Computed values

the interface between Y(0001) and LiYF4(112) was studied in r²SCAN+rVV10 with HSE06 band edges, where its n-type Schottky barrier height equals 2.85 eV. the InxGa1−xAs (x = 0.125)/InxAl1−xP (x = 0.5625) interface, coherently strained to (001)-oriented In0.125Ga0.875As was studied in HSE06 + spin-orbit coupling, where its CBO (In0.5625Al0.4375P − In0.125Ga0.875As) equals 0.408 eV, its VBO (In0.125Ga0.875As − In0.5625Al0.4375P) equals 0.719 eV, its calculated bandgap of In0.125Ga0.875As equals 1.05 eV and its calculated bandgap of In0.5625Al0.4375P equals 2.18 eV. Within r²SCAN+rVV10, a film of body-centered tetragonal In(110) on cubic SrS(100) is found to have a shortest interatomic distance across the interface of 2.79 Å and a potential step due to the interface dipole of 1.05 eV. TiVC2 [R-3m] was studied in r²SCAN, where its cell volume per atom equals 9.5 Å³ per atom. Within r²SCAN+rVV10, a film of tetragonal ZrO2(101) on hexagonal MoTe2(0001) is found to have a work of interfacial separation of 0.479 J/m², a shortest interatomic distance across the interface of 3.30 Å and a potential step due to the interface dipole of 0.502 eV. Within r²SCAN+rVV10, bilayer Zr2SiAsTe2 (remark: this method failed a lab check: work of separation) is found to have an interlayer separation energy of 0.409 J/m². a film of monoclinic NdSe2(100) on cubic PbS(100) was studied in r²SCAN+rVV10, where its work of interfacial separation equals 0.868 J/m², its shortest interatomic distance across the interface equals 2.82 Å and its potential step due to the interface dipole equals 1.19 eV. Within r²SCAN, Sc2NbWC3H [R3m] is found to have a shear modulus μ of 136 GPa and an E of 336 GPa.